Computed values

With r2SCAN+rVV10 with HSE06 band edges, we obtain for F-43m CdS(100) on Fm-3m SrO(100) a valence-band offset (CdS minus SrO) of 0.368 eV and a conduction-band offset (CdS minus SrO) of -2.30 eV. With r2SCAN+rVV10, we obtain for a NaCl(100)/NaN3(01-12) junction a work of interfacial separation of 0.263 J m⁻², a minimum atom–atom distance between film and substrate of 2.60 Å and an interface dipole Δ of 0.461 eV. With r2SCAN+rVV10, we obtain for a Hf5Te4(110)/Te(10-10) junction a minimum atom–atom distance between film and substrate of 2.86 Å and an interface dipole Δ of -1.29 eV. Calculations on a NiSb(0001)/hexagonal BN(0001) junction, coincidence cell 2 with r2SCAN+rVV10 yield a minimum atom–atom distance between film and substrate of 3.57 Å and an interface dipole Δ of 0.395 eV. With DFT (r2SCAN), we obtain for LaO_x-inserted amorphous SiO2/HfO2 (remark: a learned potential made the glass) a threshold-voltage change (ΔVTH) of -0.573 V, an added stack thickness Δt of 2.96 Å and a relative energy per cation (crystalline oxide = 0) of -0.531 eV. Calculations on an Ag(110)/CaZrO3(001) junction, coincidence cell 2 with r2SCAN+rVV10 yield a minimum atom–atom distance between film and substrate of 2.23 Å and an interface dipole Δ of 0.520 eV. With DFT (r2SCAN), we obtain for YCu2Al5 (#71) a shear modulus of elasticity of 67 GPa and an elastic modulus (E) of 164 GPa. With DFT (r2SCAN), we obtain for Y3ScO6 (#148) a work of adhesion Wad on Ag(001) (r2SCAN) of 0.55 J m⁻² and a ratio of work of adhesion to work of cohesion for the interface with Ag(001) (DFT-r2SCAN) of 0.28.